Task: estimate the EAM (force field) result for Cu1 Pd1 Ta3 in Fmm2.
Answer: energy of mixing from Ta3Pd2 and Ta3Cu2 in the I4/mmm structure -4.982 meV/atom